Formula; Symmetry; Case; Theory; Remark; Result
monoclinic Bi3SbTe6; Pm, no. 6; 2D sheet, 1 layer; r2SCAN+D3(BJ); -; calculated minimum direct band gap 1.329 eV
HfZr2N3; P-3m1; (10-10) surface, 5.6 Å film; optB88-vdW; doubtful: it includes the strain energy of another functional's geometry; surface energy γ 2.87 J/m²